{"compound": "PdBi₂O₄", "space_group": "P4mm, tetragonal", "method": "r2SCAN+rVV10", "formation enthalpy [eV per atom]": -0.97}
{"compound": "Fe₃CoLi₄O₈", "space_group": "R3̄m, rhombohedral", "method": "DFT (r2SCAN)", "formation enthalpy [eV per atom]": -1.82}
{"compound": "Rh₇Zr₄Si₆", "space_group": "Im3̄m, cubic", "method": "DFT (r2SCAN)", "formation enthalpy [eV per atom]": -1.07}
{"compound": "SnK₂Te₅", "space_group": "I4/mcm, tetragonal", "method": "DFT (r2SCAN)", "formation enthalpy [eV per atom]": -0.55}
{"compound": "SiO2", "space_group": "Fd-3m", "method": "DFT (r2SCAN)", "formation enthalpy [eV per atom]": -3.00, "lab value": "formation enthalpy -209.3 kcal/mol (β-cristobalite, 298 K)"}
{"compound": "HfThBa₂O₆", "space_group": "Fm3̄m, cubic", "method": "DFT (r2SCAN)", "formation enthalpy [eV per atom]": -3.59}
{"compound": "CH₄SCl₄", "space_group": "P1̄, triclinic", "method": "r2SCAN+D4", "formation enthalpy [eV per atom]": -0.36}
{"compound": "AlB2-type scandium diboride", "method": "DFT (r2SCAN)", "formation enthalpy [eV per atom]": -0.90, "lab value": "formation enthalpy -63.3 kcal/mol, or -0.915 eV/atom (298 K)"}
{"compound": "In₂RhNi", "space_group": "Fm3̄m, cubic", "method": "DFT (r2SCAN)", "formation enthalpy [eV per atom]": -0.28}
{"compound": "RuNiBaSb₂", "space_group": "P4/nmm, tetragonal", "method": "DFT (r2SCAN)", "formation enthalpy [eV per atom]": -0.55}
{"compound": "ordered Cs₀.₇₅Li₀.₂₅Pb", "space_group": "Cmcm, orthorhombic", "method": "DFT-PBE", "formation enthalpy [eV per atom]": -0.27}
{"compound": "Ca₃SiO", "space_group": "I4/mmm, tetragonal", "system": "spin-paired calculation", "method": "DFT (r2SCAN)", "formation enthalpy [eV per atom]": -1.64}
{"compound": "BiRh₂Hf₂As", "space_group": "P4̄m2, tetragonal", "method": "DFT (r2SCAN)", "formation enthalpy [eV per atom]": -0.86}
{"compound": "silver selenide", "space_group": "Pbcm, orthorhombic", "method": "r2SCAN+D4", "formation enthalpy [eV per atom]": -0.12, "lab value": "Ag2Se (α, P212121): formation enthalpy -38.7 kJ/mol (298 K, from 1045-1166 K vapour pressures, torsion Knudsen)"}
{"compound": "TiCu₄S₄", "space_group": "Cmc2₁, orthorhombic", "method": "DFT-PBE", "formation enthalpy [eV per atom]": -0.61}
{"compound": "lithium hexachloroniobate", "space_group": "R3, rhombohedral", "method": "r2SCAN+rVV10", "formation enthalpy [eV per atom]": -1.71}
{"compound": "PtNiSc₄", "space_group": "I422, tetragonal", "method": "DFT (r2SCAN)", "formation enthalpy [eV per atom]": -0.61}
{"compound": "Ag₃LiTe₂", "space_group": "P2₁, monoclinic", "method": "r2SCAN+rVV10", "formation enthalpy [eV per atom]": -0.33}
{"compound": "PbHgCa₂", "space_group": "Fm3̄m, cubic", "method": "DFT (r2SCAN)", "formation enthalpy [eV per atom]": -0.71}
{"compound": "yttrium oxybromide", "space_group": "P4/nmm, tetragonal", "method": "DFT-PBE", "formation enthalpy [eV per atom]": -2.93}
{"compound": "MoV₃O₈", "space_group": "Cmmm, orthorhombic", "method": "DFT (r2SCAN)", "formation enthalpy [eV per atom]": -2.50}
{"compound": "Ba₂Rb₂Te₃", "space_group": "I2₁3, cubic", "method": "r2SCAN+rVV10", "formation enthalpy [eV per atom]": -1.68}
{"compound": "NaF₂", "space_group": "C2/m, monoclinic", "method": "r2SCAN+rVV10", "formation enthalpy [eV per atom]": -2.00}
{"compound": "BeHfB", "space_group": "P6₃/mmc, hexagonal", "method": "DFT (r2SCAN)", "formation enthalpy [eV per atom]": -0.65}